DFT results

Crystal & System & Method & Remark & Result \\
\hline
2×1 reconstruction of the clean Si(001) surface & reaction C2H4(g) → C2H4* (addition to dangling bonds; one C atom bonds to each site) at neighbouring atoms of two dimers in one row (bare Ge and bare Ge), 2.36 nm² cell & transition-state theory on HSE06-D3(BJ)//r2SCAN+rVV10 & r2SCAN+rVV10 missed its lab check on barriers; a state with two lone dangling bonds may have a lower, spin-polarized form & log10 of the rate of crossing the barrier in s⁻¹ (from the gas at 1 Torr, per free site, 400 °C) 4.4; log10 of the rate of crossing the barrier in s⁻¹ (from the gas at 1 Torr, per free site, 600 °C) 3.9; log10 of the rate of crossing the barrier in s⁻¹ (from the gas at 1 Torr, per free site, 800 °C) 3.6; log10 of the rate of crossing the barrier in s⁻¹ (from the gas at 1 Torr, per free site, 1000 °C) 3.4; log10 of the rate constant of crossing the barrier in s⁻¹ (from the adsorbed state, 400 °C) 10.1; log10 of the rate constant of crossing the barrier in s⁻¹ (from the adsorbed state, 600 °C) 10.6 \\
dimer-reconstructed Si(100)-(2×1) surface with each dimer atom capped by one F & etch step (*Si)2(*SiF)GeF + HF(g) → (*Si)(*SiF)GeF2 + *SiH (HF breaking the Ge-Si back bond; Ge in place of the reacting Si atom), 1.18 nm² cell & transition-state theory on ωB97M-V//r2SCAN+rVV10 & r2SCAN+rVV10 missed its lab check on barriers & log10 of the rate of crossing the barrier in s⁻¹ (from the gas at 1 Torr, per free site, 25 °C) -21.4; log10 of the rate of crossing the barrier in s⁻¹ (from the gas at 1 Torr, per free site, 250 °C) -10.9; log10 of the rate of crossing the barrier in s⁻¹ (from the gas at 1 Torr, per free site, 600 °C) -5.3; log10 of the rate constant of crossing the barrier in s⁻¹ (from the adsorbed state, 25 °C) -20.2; log10 of the rate constant of crossing the barrier in s⁻¹ (from the adsorbed state, 250 °C) -6.0; log10 of the rate constant of crossing the barrier in s⁻¹ (from the adsorbed state, 600 °C) 1.5 \\
(101) surface of α-cristobalite SiO2 with a single-silanol density of 4.9 nm⁻² & etch step (*O)2GeF2 + HCl(g) → (*O)GeClF2 + *OH (HCl breaking the Ge-O back bond; once the site has reacted with 1 HF; Ge in place of the reacting Si atom), 1.63 nm² cell & transition-state theory on HSE06-D3(BJ)//r2SCAN+rVV10 with a CCSD(T) cluster correction & r2SCAN+rVV10 missed its lab check on barriers & log10 of the rate of crossing the barrier in s⁻¹ (from the gas at 1 Torr, per free site, 25 °C) -13.1; log10 of the rate of crossing the barrier in s⁻¹ (from the gas at 1 Torr, per free site, 250 °C) -6.5; log10 of the rate of crossing the barrier in s⁻¹ (from the gas at 1 Torr, per free site, 600 °C) -2.9; log10 of the rate constant of crossing the barrier in s⁻¹ (from the adsorbed state, 25 °C) -8.6; log10 of the rate constant of crossing the barrier in s⁻¹ (from the adsorbed state, 250 °C) 0.3; log10 of the rate constant of crossing the barrier in s⁻¹ (from the adsorbed state, 600 °C) 5.0 \\